Simulation summary

According to r2SCAN+rVV10, a single adatom of Zn at a step of type A (square microfacet) on Re(0001) has an energy change on moving from the terrace to the foot of the step of -0.742 eV.

According to r2SCAN, an H atom (neighbours Zn at 1.69 Å (which has 3 O), Ga at 1.70 Å (3 O); nearest O at 2.59 and 2.82 Å) at an O vacancy holding one H (charge 0; as H on metal; the missing O was bonded to 2 Ga and 2 Zn; nearest metals Zn at 1.8 Å, Ga at 2.1 Å, Zn at 2.6 Å, Ga at 2.8 Å and Zn at 3.1 Å) in amorphous Ga-Zn-O with Ga:Zn = 1:1 (remark: not checked against measurements; a learned potential made the glass; it may ionize in a larger cell; this form is never the stable one in HSE06) has a ¹H isotropic hyperfine coupling constant of 10.6 MHz, a ¹H HFCC (smallest-magnitude principal component) of 10.0 MHz, a principal value of A(¹H) with the second-largest magnitude of 10.1 MHz and a ¹H HFCC (largest-magnitude principal component) of 11.6 MHz.

At the PBE0-D3(BJ) on r2SCAN+rVV10 geometries level, the reaction Se-Se + HCl → Se-Cl + H-Se of one molecule with one Se-Se bond in amorphous GeSe2 (at one 2.4 Å bond picked for a low transition state, with the attacked Se bonded to 1 Ge and 1 Se, and the leaving Se to 1 Ge and 1 Se at an angle of 94° to the bond) (remark: barely checked against measurements; a learned potential made the glass; probably about 0.2 eV too low, to judge by coupled cluster on molecules; the highest of 2 saddles) shows a reaction barrier measured from the free molecule and the empty glass of 1.41 eV and an activation energy relative to the molecule's lowest-energy state next to the bond of 1.34 eV.

According to r2SCAN with half a core hole, an O atom (neighbours In at 2.05 Å (which has 4 O), In at 2.08 Å (5 O), In at 2.11 Å (5 O)) in In-Ga-Zn oxide (amorphous, 2:3:1 metal atomic ratio) (non-defective cell, melt-quench realization 7, spectrum broadened by 1 eV, photon energies calibrated using the experimental ZnO peak) (remark: such values missed their lab check; a learned potential made the glass) has an O K-edge absorption threshold (taken at a cross-section of 0.25 Mb) of 531.10 eV, a centroid energy of the O K-edge absorption spectrum between 528 and 548 eV of 538.48 eV, a position of the 1st of 3 absorption peaks at the O K edge of 532.9 eV, an E_peak (O K-edge XAS, 2nd of 3 peaks) of 536.7 eV and an energy of the 3rd of 3 peaks in the O K-edge XAS spectrum of 538.5 eV.

According to HSE06 ΔSCF, a Si atom (bonded to 4 C at 1.87 to 1.95 Å; 3.0 Å from the defect's centre; 3.8 Å into the 4H-SiC from the interface) at a Si vacancy (charge -1; spin moment 1 μB; 2.2 Å into the 4H-SiC from the interface) in a stack of heterostructure of SiO2 on 4H-SiC with (11-20) substrate orientation (remark: atoms' shifts narrowly missed their lab check; one small model of the interface; the mean of any spin-split line; includes a wider rearrangement of the stack; atoms move off their sites; the frozen core made Si's shifts 12% too large in test molecules) has a ΔBE (Si 2p, same atom, with defect minus without) of -0.32 eV.

At the r2SCAN molecular dynamics level, one impact of a neutral 25 eV Xe atom on Si(100)-(2×1), with one Cl on each dimer atom (incident along the normal, aimed at a point 0.1 Å from the highest Si atom, on a line that passes 0.75 Å from Cl 1.9 Å above the top and 0.10 Å from Si at the top, slab at 0 K) (remark: one trajectory, not a mean) shows a final KE of the retained atoms (t = 654 fs) of 4.78 eV, an increase in potential energy at the end of the 654 fs run of 8.63 eV and a final energy loss to the surrounding solid through damping after 654 fs of 8.81 eV.

At the HSE06 level, near-interfacial oxygen vacancy in the GeO2/Ge(110) system (d = 0.6 Å from interface 1 into a-GeO2, local coordination 2 × Ge) (remark: one site in one model) shows a total spin magnetic moment (q = +2) of 0.00 μB and a minimum Ge–Ge distance across the vacancy (q = +2) of 4.44 angstrom.

At the r2SCAN level, an O atom (bonded to 3 In and 1 Ga; 3.01 Å from the defect) at interstitial H (charge -1; as H on metal; nearest metals Ga at 1.7 Å, In at 2.3 Å, Ga at 2.9 Å, Ga at 3.2 Å and In at 3.3 Å) in amorphous In-Ga oxide (In:Ga = 3:1) (remark: not checked against measurements; a learned potential made the glass; usually not the lowest form at this charge; without the cell's charged background, about 0.2 eV higher per unit of positive charge; with the core hole its sign may differ) shows an initial-state ΔBE(O 1s) vs. the O mean in the defect-free film of 0.26 eV and an O 1s binding energy shift in the initial-state approximation, relative to the same atom without the defect of -0.34 eV.

According to r2SCAN+rVV10, a free-standing (-111) slab of monoclinic (P21/c) Hf0.5Zr0.5O2 with 6 cation layers (Hf and Zr in alternate planes, bare, doped with 1 Ta for Hf and 1 N for O per 44 Å² cell, dopants in the outermost cation layer) (remark: this method missed its lab check) has a tantalum segregation energy relative to the mid-slab position, negative values favorable of -0.433 eV per Ta.

At the HSE06 level, Ir substituting for Y in trigonal YOF (remark: spin-orbit coupling matters here, and is left out; less sure for a partly filled d or f shell; the carriers may be the host's own; a charge may not be stable; the host's gap may be too narrow) shows a (+3/+2) charge transition level above the VBM of 0.84 eV and a (+3/+2) charge transition level below the CBM of 5.80 eV.

According to rev-vdW-DF2, an antiparallel bilayer of GaSe-type AlSe on SnS2 midway between AbC AccA and AbC BaaB stacking (sites lettered from the bottom, anions in capitals, strained to a common lattice) (remark: not checked against measurements; sensitive to the choice of valence shells) has an energy relative to AbC AccA stacking of 18.70 meV per unit cell and an interlayer distance between facing atomic planes of 3.220 angstrom.

According to rev-vdW-DF2, a bilayer of ZrSSe (Se-Zr-S from the bottom) on ZrSe2 in AbC CaB stacking (stacking order: bottom → top, anions: uppercase, in-plane lattices: strained to match) (remark: not checked against measurements; sensitive to the choice of valence shells) has a stacking energy relative to AbC AbC of 92.49 meV per unit cell and an interlayer distance between facing atomic planes of 3.585 angstrom.

According to rev-vdW-DF2, the sublimation 2 BiBr3(s) → Bi2Br6(g) (layered structure, space group C2/m, 2 formula units per primitive cell) (remark: this method missed its lab check on differences between like compounds) has a zero-point energy contribution to the sublimation enthalpy of -1.6 kJ/mol.

According to HISS, a complex of a vacant Ga site and an As-on-Ga antisite defect in GaAs (spin magnetic moments of 1 and 0 μB in charge states 0 and -1, respectively) (remark: such values missed their lab check) has a PL FWHM (0 K, electron capture, initial charge 0) of 0.18 eV.

At the r2SCAN-D4/SMD//B3LYP-D4 level, the oxidation of the Ge–Si bond in SiGe (modeled as a GeH(OH)2-SiH3 cluster) by H2O2 together with F⁻ in aqueous solution (multi-step oxidation pathway, 3 extra explicit waters, 1 mol L⁻¹ pre-associated etchant) (remark: this method missed its lab check; the change with temperature is unreliable; ωB97M-V's barriers for Ge and SiGe are far above those from measured etch rates) shows a log10 of the per-bond transition state theory rate in s⁻¹ at 80 °C with 1 M preformed etchant complex of 2.5.

According to r2SCAN+rVV10//rev-vdW-DF2, the dissociation of adsorbed SiH3CH3 into adsorbed SiH2CH3 and H on Ni/Si-terminated NiSi(111) with 6.9 preadsorbed Cl atoms per nm² (supercell area of 1.16 nm²) (remark: the same calculation in rev-vdW-DF2 missed its lab check on clean surfaces' barriers; the saddle has no imaginary mode on a rigid slab; the surface itself rearranges; any barrier to entering the layer is left out) has a TS energy vs. gas-phase reactant of -0.39 eV.

At the HSE06 on r2SCAN geometries level, wurtzite CdS (P63mc) with Cl on 2.78% of the S sites (5.5×10²⁰ cm⁻³) (periodic array of neutral dopants, at the undoped r2SCAN+rVV10 lattice, no spin-orbit coupling) (remark: this method missed its lab check) shows a Moss–Burstein shift from rigid-band filling of the pure host to the same electron concentration of 1.106 eV, an optical mass m_opt of the unperturbed host bands filled to the same electron concentration of 0.358 m0 and an unscreened ħω_p (undoped host, rigid bands, same electron concentration) of 1.46 eV.

According to harmonic transition-state theory on r2SCAN+rVV10//rev-vdW-DF2, the reaction Si2H6* → SiH3SiH2* + H* on Si-terminated IrSi(011) (axes b < a < c) precovered with 7.6 Si per nm² (1.57 nm² cell) (remark: the same calculation in rev-vdW-DF2 missed its lab check on clean surfaces' barriers) has a log10 of the forward rate coefficient in s⁻¹ at 200 °C of 10.7, a log10 of the forward rate coefficient in s⁻¹ at 300 °C of 10.9, a log10 of the forward rate coefficient in s⁻¹ at 400 °C of 11.0, a log10 of the backward rate constant in site⁻¹ s⁻¹ at 300 °C and unit coverages of 0.5 and a log10 γ at 300 °C, γ = reaction probability per gas-surface collision of -0.8.

According to PBEsol on HSE06 geometries, a complex of W substituting for Hf and La substituting for Hf in monoclinic HfO2 in P21/c (charge +2, spin 1/2, about C1 symmetry, nucleus: Hf with 7 O at 2.01 to 2.56 Å, 2.56 Å from the atom with the most spin) has an integrated spin magnetization in the atom's Voronoi volume of -0.009 electrons.

At the r2SCAN level, a Ga atom (neighbours O at 1.82, 1.84, 1.85 and 1.87 Å; nearest metal Ga at 3.01 Å; 2.05 Å from the defect) at an O vacancy (charge +2; the missing O was bonded to 1 In and 2 Ga; nearest metals Ga at 2.0 Å, Ga at 2.1 Å, In at 2.2 Å, Ga at 3.3 Å and Ga at 3.5 Å) in amorphous In-Ga-O with In:Ga = 1:2 (remark: such values missed their lab check; a learned potential made the glass) shows a quadrupole interaction constant C_Q of the ⁷¹Ga nucleus of 15.8 MHz and an asymmetry parameter η of the electric field gradient tensor of 0.44.

According to HSE06 on r2SCAN+rVV10 geometries, Sr/Ta co-doped tetragonal Hf0.5Zr0.5O2 (P42/nmc) with 3.12% Sr and 6.25% Ta on the cation sites (fully relaxed, single Zr15Hf14Ta2SrO64 SQS) (remark: the same calculation in r2SCAN+rVV10 missed its lab check; the tetragonal cell is distorted, and is tetragonal only on average) has an energy above the polar orthorhombic phase (Pca2_1) of 33.7 meV per formula unit.

According to ωB97M-V/SMD//B3LYP-D4, H3PO4-assisted hydrolysis of the Ge–Ge bond in the germanium cluster model GeH(GeH3)2-GeH3 in aqueous solution (microsolvated by 3 additional H2O, c(etchant) = 1 mol/L, direct path without an adduct) (remark: this method missed its lab check) has an electronic energy of the reactant complex relative to the isolated reactants of -35.9 kJ/mol, a ΔE_elec of the intermediate (bond ruptured, new substituent on the central atom) relative to infinitely separated reactants of 117.6 kJ/mol, an electronic energy of the second transition state (hydrogen transfer) with respect to the isolated reactants of 123.0 kJ/mol and an electronic energy change from the isolated reactants to the product complex of -0.7 kJ/mol.

According to r2SCAN, oxygen vacancy in amorphous In–Mg–O (In:Mg = 5:1) (E_F at the CBM, referenced to ½O2) (remark: a learned potential made the glass; not checked against measurements) has a standard deviation of the site-dependent formation energy for the charge state q = +2 of 0.70 eV.

At the r2SCAN+rVV10 level, a free-standing (111) film of 6 cation layers cut from monoclinic (P21/c) ZrO2 (bare, doped with 1 Si for Zr per 49 Å² cell, dopants in the outermost cation layer) (remark: not checked against measurements) shows a mean bond-vector displacement upon doping in cation plane 1 from the face nearest the dopants of 0.61 angstrom, a mean bond-vector displacement upon doping in cation plane 2 from the face nearest the dopants of 0.15 angstrom, a mean bond-vector displacement upon doping in cation plane 3 from the face nearest the dopants of 0.06 angstrom, a mean bond-vector displacement upon doping in cation plane 4 from the face nearest the dopants of 0.03 angstrom, a mean bond-vector displacement upon doping in cation plane 5 from the face nearest the dopants of 0.01 angstrom and a mean bond-vector displacement upon doping in cation plane 6 from the face nearest the dopants of 0.01 angstrom.

At the ωB97M-V/SMD//B3LYP-D4 level, the first transition state in the aqueous cleavage of the Si-Si bond of Si(SiH3)F2-SiH3 (a cluster model of silicon) by water (2 further explicit waters, in pure water, associative path; at this point: Si-O forms and H transfer) shows a WBI(Si–Si_leaving) of 0.86, a charge of the central Si in Knizia's intrinsic atomic orbital scheme of 1.24 e, an intrinsic atomic orbital (IAO) charge of the departing silicon of 0.23 e and a forming-bond Si–O Wiberg index of 0.52.

At the r2SCAN level, an interstitial N atom in HfZrO4 in Pc (net magnetization 1 μB (q = +4), 0 μB (q = +3), metastable geometry for q = +3) (remark: one charge is never the lowest (negative U); one charge would lose its carrier to a band) shows a generalised configuration coordinate offset ΔQ between the +4 and +3 charge states of 2.97 amu^½ Å and a largest shift in atomic position between the relaxed +4 and +3 charge states of 0.39 angstrom.

At the HSE06 level, a Ga vacancy near the interface of SiO2 on the polar faces of GaN (3.3 Å into the GaN from interface 1, the Ga face, (0001), of GaN against SiO2) (remark: one site in one model; a metastable level; a broken-symmetry spin state; this method missed its lab check) shows a trap energy E_T − E_V for the +1/0 transition, with respect to the GaN valence band of 0.52 eV.

According to HSE06 on r2SCAN+rVV10 geometries, zinc blende Al0.67Sc0.33N co-doped with 8.33% Ca and 8.33% Hf on the cation sites (fully relaxed, single Al24Sc16Hf4Ca4N48 SQS) (remark: not checked against measurements) has a highest occupied level relative to that of the wurtzite phase, aligned at the anions of -0.11 eV and a conduction-band offset relative to the wurtzite phase, aligned at the anions of -0.36 eV.

According to HSE06, a complex of an interstitial H atom and Si substituting for Al in theta-Al2O3 in C2/m (charge +1, spin 1/2, on the Al site with 4 O at a mean 1.77 Å, about C1 symmetry, nucleus: O with 1 H at 1.41 Å and 3 Al at 1.80 to 1.94 Å, 1.41 Å from the atom with the most spin) (remark: this charge is never the stable one) has an isotropic ¹⁷O HFCC of -149 MHz, an anisotropic ¹⁷O hyperfine coupling constant b (A∥ = a + 2b) of -32.6 MHz, an integrated spin magnetization in the atom's Voronoi volume of 0.200 electrons, a spin-up minus spin-down s occupation in the atom's PAW sphere of 0.017 electrons and an integrated p spin density inside the atomic PAW sphere of 0.157 electrons.

At the binary-encounter-Bethe (BEB) theory on G0W0 levels//ωB97X-D3(BJ) level, gaseous ZrCl4(NMe3) (name: tetrachloro(trimethylamine)zirconium) (remark: not checked against measurements) shows a total electron-impact ionization cross section Q_ion(12 eV) of 0.390 Å², a total electron-impact ionization cross section Q_ion(15 eV) of 3.93 Å², a total electron-impact ionization cross section Q_ion(20 eV) of 10.8 Å², a total electron-impact ionization cross section Q_ion(30 eV) of 20.3 Å², a total electron-impact ionization cross section Q_ion(50 eV) of 27.8 Å² and a total electron-impact ionization cross section Q_ion(70 eV) of 29.1 Å².

At the HSE06-D3(BJ) on r2SCAN+rVV10 geometries level, single-layer HfS2 capped with an oppositely oriented MgCl2 monolayer in the AbC BaC arrangement (stacking order: bottom → top, anions: uppercase, in-plane lattices: strained to match) (remark: not checked against measurements) shows an electrostatic potential offset between vacuum plateaus (top minus bottom) of 53.8 mV.

According to RPBE+D4, F at the coincidence interface of Cu(111) with two sheets of graphene (one solute per 0.66 nm² of interface, 12:13 surface-cell match, rotation angle 16.1°, graphene under -1.5% and -1.5% in-plane strain) (remark: the same calculation in r2SCAN missed its lab check; an idealized interface, with no sites tried inside the graphene) has a change in work of separation per solute atom (Rice-Wang model, solute left on the graphene surface, negative for embrittlement) of 1.48 eV.